DFT results

bulk solid FeF3 in R-3c, etch reaction FeF3(s) + HBr(g) → FeF2Br(g) + HF(g) by r²SCAN+rVV10 → overall ΔE per removed atom 2.53 eV
hexacoordinate site on the (100) face of ScF3, reaction Sc* + 3 F* + 3 H(Me2amd)(g) → Sc vacancy + Sc(Me2amd)3(g) + 3 HF(g) (Me2amd = N,N'-dimethylacetamidinate) at a top Sc atom (originally bonded to 6 F), in-plane supercell area: 1.62 nm2 by rev-vdW-DF2//r²SCAN+rVV10 (remark: r2SCAN+rVV10 missed its lab check on which materials etch; includes a rearrangement of the surface; the vacancy's form may be peculiar to r2SCAN+rVV10) → overall ΔE per removed atom 5.51 eV
bulk solid LaF3 in P-3c1, etch reaction LaF3(s) + 3 CF3COOH(g) → La(CF3COO)3(g) + 3 HF(g) by r²SCAN+rVV10 → overall ΔE per removed atom 4.20 eV
HfF4(-111), reaction Hf* + 4 F* + Ga(NMe2)3(g) → Hf vacancy + HfF3(NMe2)(g) + GaF(NMe2)2(g) at a top Hf atom (originally bonded to 6 F), 1.78 nm² cell by HSE06-D3(BJ)//r²SCAN+rVV10 (remark: r2SCAN+rVV10 missed its lab check on which materials etch) → overall ΔE per removed atom 3.15 eV
bulk Co in P63/mmc, etch reaction Co(s) + Hhfac(g) → Co(hfac)(g) + 0.5 H2(g) by r²SCAN+rVV10 → overall ΔE per removed atom 2.56 eV
fluorinated monoclinic HfO2(-111), with 18.3 F per nm², reaction Hf* + 4 F* + 3 SiH4(g) → Hf vacancy + HfH3F(g) + 3 SiH3F(g) at a top Hf atom (originally bonded to 6 F; already out on the surface, 6.3 Å from its lattice site), in a rebuilt form of the surface, 1.31 nm² cell by RPBE//r²SCAN+rVV10 (remark: r2SCAN+rVV10 missed its lab check on which materials etch; the surface has many rebuilt forms, and lower ones may exist; the surface is metastable, as it has a lower form) → overall ΔE per removed atom 4.47 eV
bulk solid CdF2 in Fm-3m, etch reaction CdF2(s) + pyridine(g) → CdF2(py)(g) (py = pyridine) by ωB97M-V//r²SCAN+rVV10 (remark: only r2SCAN+rVV10 has a lab check's verdict) → overall ΔE per removed atom 2.23 eV
α-AlF3 (01-12) surface with one additional AlF3 unit on it, reaction Al* + 3 F* + 2 NH3(g) → AlF(NH2)2(g) + 2 HF(g) at the added Al atom (originally bonded to 5 F), in-plane supercell area: 1.92 nm2 by ωB97M-V//r²SCAN+rVV10 (remark: r2SCAN+rVV10 missed its lab check on which materials etch) → overall ΔE per removed atom 5.13 eV
GaF3(01-12) at its fivefold site, reaction Ga* + 3 F* + Hdmae(g) → Ga vacancy + GaF2(dmae)(g) + HF(g) (dmae = 2-dimethylaminoethoxide) at a top Ga atom (originally bonded to 5 F), 2.01 nm² cell by r²SCAN+rVV10 (remark: this method missed its lab check on which materials etch) → overall ΔE per removed atom 3.66 eV
fluorinated Y2O3(111) surface of the bixbyite phase at a F coverage of 3.1 nm⁻², reaction Y* + 3 F* + 3 Ga(NMe2)3(g) → Y vacancy + Y(NMe2)3(g) + 3 GaF(NMe2)2(g) at a top Y atom (originally bonded to 3 O and 3 F), in-plane supercell area: 1.94 nm2 by ωB97M-V//r²SCAN+rVV10 (remark: r2SCAN+rVV10 missed its lab check on which materials etch) → overall ΔE per removed atom 11.34 eV
α-Al2O3 (0001), clean surface, reaction Al* + 3 HCl(g) + 2 THF(g) → Al vacancy holding 3 H + AlCl3(THF)2(g) at a top Al atom (originally bonded to 3 O), in-plane supercell area: 1.37 nm2 by rev-vdW-DF2//r²SCAN+rVV10 (remark: not checked against measurements) → overall ΔE per removed atom -3.31 eV
ZnF2 (110), reaction Zn* + 2 F* + 2 iPrOH(g) → Zn vacancy + Zn(OiPr)2(g) + 2 HF(g) at a top Zn atom (originally bonded to 5 F), in-plane supercell area: 1.65 nm2 by HSE06-D3(BJ)//r²SCAN+rVV10 (remark: r2SCAN+rVV10 missed its lab check on which materials etch) → overall ΔE per removed atom 4.21 eV
HfF4 (100) with one HfF4 unit added, reaction Hf* + 4 F* + 2 HI(g) → HfF2I2(g) + 2 HF(g) at the added Hf atom (originally bonded to 6 F), in-plane supercell area: 1.52 nm2 by HSE06-D3(BJ)//r²SCAN+rVV10 (remark: r2SCAN+rVV10 missed its lab check on which materials etch) → overall ΔE per removed atom 2.14 eV
bulk solid ZrF4 in C2/c, etch reaction ZrF4(s) + 2 PEt3(g) → ZrF4(PEt3)2(g) by r²SCAN+rVV10 → overall ΔE per removed atom 0.73 eV
SnF4 (001), reaction Sn* + 4 F* + NH3(g) → Sn vacancy + SnF3(NH2)(g) + HF(g) at a top Sn atom (originally bonded to 6 F), in-plane supercell area: 1.65 nm2 by ωB97M-V//r²SCAN+rVV10 (remark: r2SCAN+rVV10 missed its lab check on which materials etch) → overall ΔE per removed atom 4.56 eV
bulk solid MnCl2 in R-3m, etch reaction MnCl2(s) + 2 SMe2(g) → MnCl2(SMe2)2(g) by rev-vdW-DF2//r²SCAN+rVV10 (remark: only r2SCAN+rVV10 has a lab check's verdict) → overall ΔE per removed atom 0.19 eV
MgF2 (110), reaction Mg* + 2 F* + 2 Htfac(g) → Mg vacancy + Mg(tfac)2(g) + 2 HF(g) (tfac = trifluoroacetylacetonate) at a top Mg atom (originally bonded to 5 F), in-plane supercell area: 1.58 nm2 by ωB97M-V//r²SCAN+rVV10 (remark: r2SCAN+rVV10 missed its lab check on which materials etch) → overall ΔE per removed atom 4.21 eV
fluorine-terminated rutile SnO2(110) at 9.3 F nm⁻², reaction Sn* + 4 F* + 2 HBr(g) → Sn vacancy + SnF2Br2(g) + 2 HF(g) at a top Sn atom (originally bonded to 5 O and 1 F), in-plane supercell area: 1.29 nm2 by RPBE//r²SCAN+rVV10 (remark: r2SCAN+rVV10 missed its lab check on which materials etch; sensitive to the slab's thickness) → overall ΔE per removed atom 1.55 eV
β-phase PbF2(111), reaction Pb* + 2 F* + 2 SiH4(g) → Pb vacancy + PbH2(g) + 2 SiH3F(g) at a top Pb atom (originally bonded to 7 F), in-plane supercell area: 1.35 nm2 by r²SCAN+rVV10 (remark: this method missed its lab check on which materials etch; may include a rearrangement of the surface; the vacancy's form may be peculiar to r2SCAN+rVV10) → overall ΔE per removed atom 2.71 eV
CrF3(01-12) at its fivefold site, reaction Cr* + 3 F* + 3 SiCl4(g) → Cr vacancy + CrCl3(g) + 3 SiFCl3(g) at a top Cr atom (originally bonded to 5 F), 1.27 nm² cell by RPBE//r²SCAN+rVV10 (remark: r2SCAN+rVV10 missed its lab check on which materials etch; includes a rearrangement of the surface) → overall ΔE per removed atom 1.51 eV
chlorinated monoclinic HfO2(-111), with 9.2 Cl per nm², reaction Hf* + 4 Cl* + 2 CH3COOH(g) → Hf vacancy + HfCl2(CH3COO)2(g) + 2 HCl(g) at a top Hf atom (originally bonded to 4 O and 3 Cl), 1.31 nm² cell by r²SCAN+rVV10 (remark: this method missed its lab check on which materials etch; includes the strain of a crowded layer; may include a rearrangement of the surface) → overall ΔE per removed atom 1.25 eV
amorphous HfOF2, reaction Hf* + 4 F* + 3 Hacac(g) → Hf vacancy + HfF(acac)3(g) + 3 HF(g) at a top Hf atom (originally bonded to 6 F), 1.39 nm² cell by r²SCAN+rVV10 (remark: this method missed its lab check on which materials etch; one site of one small amorphous model) → overall ΔE per removed atom 2.64 eV
CuCl (110), reaction Cu* + Cl* + HCOOH(g) → Cu vacancy + Cu(HCOO)(g) + HCl(g) at a top Cu atom (originally bonded to 3 Cl), in-plane supercell area: 1.60 nm2 by rev-vdW-DF2//r²SCAN+rVV10 (remark: r2SCAN+rVV10 missed its lab check on which materials etch; the whole slab distorted, so it may not be the real surface) → overall ΔE per removed atom 3.26 eV
SrF2(111), reaction Sr* + 2 F* + SiBr4(g) → Sr vacancy + SrFBr(g) + SiFBr3(g) at a top Sr atom (originally bonded to 7 F), 1.29 nm² cell by r²SCAN+rVV10 (remark: this method missed its lab check on which materials etch) → overall ΔE per removed atom 5.78 eV
bulk CuCl2 in C2/m, etch reaction CuCl2(s) + 2 Hacnac(g) → Cu(acnac)2(g) + 2 HCl(g) (acnac = 4-iminopent-2-en-2-olate) by RPBE//r²SCAN+rVV10 (remark: only r2SCAN+rVV10 has a lab check's verdict) → overall ΔE per removed atom 0.69 eV
CaF2(111), reaction Ca* + 2 F* + 2 Si(CH3)3(OCH3)(g) → Ca vacancy + Ca(OCH3)2(g) + 2 SiF(CH3)3(g) at a top Ca atom (originally bonded to 7 F), 1.52 nm² cell by rev-vdW-DF2//r²SCAN+rVV10 (remark: r2SCAN+rVV10 missed its lab check on which materials etch) → overall ΔE per removed atom 6.21 eV
YF3(010), reaction Y* + 3 F* + 2 HI(g) → Y vacancy + YFI2(g) + 2 HF(g) at a top Y atom (originally bonded to 8 F), 1.66 nm² cell by ωB97M-V//r²SCAN+rVV10 (remark: r2SCAN+rVV10 missed its lab check on which materials etch) → overall ΔE per removed atom 6.78 eV
bulk solid MgCl2 in R-3m, etch reaction MgCl2(s) + 2 Hdmae(g) → Mg(dmae)2(g) + 2 HCl(g) (dmae = 2-dimethylaminoethoxide) by HSE06-D3(BJ)//r²SCAN+rVV10 (remark: only r2SCAN+rVV10 has a lab check's verdict) → overall ΔE per removed atom 3.13 eV
NiCl2 (10-14) with one NiCl2 unit added, reaction Ni* + 2 Cl* + C2H6(g) → NiCl(C2H5)(g) + HCl(g) at the added Ni atom (originally bonded to 4 Cl), in-plane supercell area: 1.44 nm2 by r²SCAN+rVV10 (remark: this method missed its lab check on which materials etch; another spin state is close in energy) → overall ΔE per removed atom 3.09 eV
LaCl3(10-10), reaction La* + 3 Cl* + 2 HI(g) → La vacancy + LaClI2(g) + 2 HCl(g) at a top La atom (originally bonded to 8 Cl), 1.96 nm² cell by HSE06-D3(BJ)//r²SCAN+rVV10 (remark: r2SCAN+rVV10 missed its lab check on which materials etch) → overall ΔE per removed atom 5.07 eV
fluorinated MgO(111), with 13.1 F per nm², reaction Mg* + 2 F* + 2 HCl(g) → Mg vacancy + MgCl2(g) + 2 HF(g) at a top Mg atom (originally bonded to 3 O and 3 F), 1.22 nm² cell by r²SCAN+rVV10 (remark: this method missed its lab check on which materials etch) → overall ΔE per removed atom 6.74 eV
BaF2(111), reaction Ba* + 2 F* + Ga(NMe2)3(g) → Ba vacancy + BaF(NMe2)(g) + GaF(NMe2)2(g) at a top Ba atom (originally bonded to 7 F), 1.48 nm² cell by RPBE//r²SCAN+rVV10 (remark: r2SCAN+rVV10 missed its lab check on which materials etch) → overall ΔE per removed atom 5.08 eV